Computed values

According to PET-OMat-S (machine-learned potential), RuCo₅Ge₂Si in Amm2, no. 38 has a formation energy of -0.17 eV/atom. At the HSE06 level, a CuBO₂(110) slab in I4̄2d, no. 122 (9.1 Å thick layer) shows an electron affinity of 2.80 eV. According to PBEsol, Sn₇Ru₅ in I4mm, no. 107 (remark: doubtful: the average over energy may be far from the value at the Fermi level itself, and can even change the other way) has a near-Fermi-level density of states (DOS, window half-width ≈ 0.4 eV) of 0.700 states/eV per atom. At the PBEsol level, a neutral P vacancy (site 7 of 8) in TaNbMo2P4 in P3m1 (48-atom cell, from the pure elements) shows a formation energy of 4.10 eV. According to GAM, the (010) surface of K2BaCd2Te4 in C2/m (9.2 Å film) has a calculated energy gap of 0.69 eV. At the MACE-MPA-0 (machine-learned potential) level, BiSr₄Cs₂SbO₁₀ in C2/m, no. 12 shows a Hill-averaged shear modulus GH of 43.36 GPa, an E_VRH of 109.9 GPa, a highest zone-center phonon frequency of the computed cell of 641.5 1/cm, an excess enthalpy over a mechanical mixture of Immm CsSr₂BiO₅ and Immm CsSr₂SbO₅ of -1.738 meV per atom, a ν (Hill average) of 0.267 and a longitudinal acoustic velocity (polycrystalline average) of 4.861 km/s. At the optB88-vdW level, Sr substituting for Ca in 6R-CaSi2 in R-3m (1 in 8) (remark: doubtful: it includes the strain energy of another functional's geometry) shows a substitution energy E_sub of 0.04 eV. According to r2SCAN, the Va_{O}⁰ defect (site 2 of 4) in SnSrO₃ in C222₁, no. 20 (40-atom supercell, referenced to the pure elements) has a formation energy of 4.32 eV. At the rVV10 level, a film, in (100) orientation, of CdK₂SiTe₄ (film thickness ~13 Å, plane indexed on the ordered lattice, S replacing the outermost Te atoms) shows an ionization energy of 5.21 eV. At the LAK level, the Au_{Mg} defect in BeMgSi₂P₄ in I4̄, no. 82 (1 out of 4) (remark: doubtful: it includes the strain energy of another functional's geometry) shows a substitution energy E_sub of 1.98 eV. At the PET-OMat-S (machine-learned potential) level, In₄Ti₂Dy in I4/mmm, no. 139 shows an atomic volume of 22.0 A^3/atom. At the HSE06 level, CdK₂GeSe₃S in Cm, no. 8 shows an atomic volume of 27.7 A^3/atom. According to PBEsol, the Ni_{Cr} defect in FeCrAs in P6̄2m, no. 189 (1 out of 9) (remark: not the ground state) has a near-Fermi-level density of states (DOS, window half-width ≈ 0.4 eV) of 1.040 states/eV per atom, a spin polarization around the Fermi energy of 22.07 %, a net spin magnetic moment per cell of 17.37 μ_B and a largest local magnetic moment (spin contribution) of 2.133 μ_B. At the MACE-MPA-0 (machine-learned potential) level, an Al₃CuRu₂(010) slab in Cmmm, no. 65 (12.5 Å thick layer) shows a surface formation energy of 1.92 J/m^2. According to EAM (force field), MoTa₅ in Cmmm, no. 65 has a bulk modulus B of 202 GPa. According to PBEsol, a neutral Nb vacancy (site 3 of 3) in Nb2TiC3 in C2/m (36-atom cell) has a near-Fermi-level density of states (DOS, window half-width ≈ 0.4 eV) of 0.296 states/eV per atom.